Simulation summary

DFT (r2SCAN) gives HgZnGeS4 (I-4) a G-modulus of 24 GPa and an elastic modulus (E) of 61 GPa.

HSE06+D3 predicts that GeTe$_2$S$_8$O$_{18}$F$_6$ (P$\bar{1}$, No. 2) has a net magnetization of 0.00 μB/atom.

r²SCAN+rVV10 gives Cs$_2$ZnSnTe$_4$ (C2/c, No. 15) (temperature: 300) a κ$_{ph}$ ∥ c (300 K, BTE, r2SCAN) of 0.20 W/(m K).

hybrid DFT (HSE06) gives LaMg$_5$Sb$_9$Se$_9$S$_{11}$ (Cm, No. 8) a calculated lowest direct bandgap of 2.16 eV and a calculated band gap with SOC of 1.89 eV.

r²SCAN+U predicts that langbeinite-type Cs$_2$Ni$_2$Mo$_3$O$_{12}$ (remark: the magnetic order is undecided) has a maximum local magnetic moment of 1.73 Bohr magnetons, a magnetization of 0.00 T and a min(E$_{non}$-FM) − E$_{FM}$ of -1 meV per magnetic atom.

DFT (r2SCAN) gives a (10$\bar{1}$2) slab of BaCaAu$_4$ (P6/mmm, No. 191) a work function of 3.17 eV.

DFT (r2SCAN) gives Zn$_3$BeSe$_4$ (P$\bar{4}$3m, No. 215) an enthalpy of formation of -0.86 eV/atom.

r²SCAN+U, at 0 K, by one route predicts that tetragonal perovskite TiSnO$_3$ (P4mm, No. 99) has a spontaneous polarisation of 148.0 μC/cm2.